Computed values

We ran r²SCAN on Zn interstitial at the Ga-core 30° Shockley partial dislocation in GaSb (gallium(III) antimonide) (F-43m) (Burgers vector 1/6⟨112⟩, line along ⟨110⟩, glide plane (111), core structure: glide set, with its core atoms paired along the line, one defect per 17.3 Å of line) and found that its distance from Zn to its nearest atom (in the bulk, charge 0) is 2.57 Å, its Löwdin charge of Zn (in the bulk, charge 0) is 1.18 e and its relaxation volume (in the bulk, charge 0) is 15.6 Å³. We ran r²SCAN on Zn interstitial at the Al-core 30° Shockley partial dislocation in AlAs (aluminium arsenide) (F-43m) (Burgers vector 1/6⟨112⟩, line along ⟨110⟩, glide plane (111), core structure: glide set, with its core atoms paired along the line, one defect per 16.1 Å of line) and found that its distance from Zn to its nearest atom (at the core, charge +2) is 2.65 Å, its Löwdin charge of Zn (at the core, charge +2) is 1.21 e, its distance of its best site from the core's centre (charge +2) is 0.7 Å and its excess Voronoi volume of its best site in the clean core (charge +2) is 3.0 %.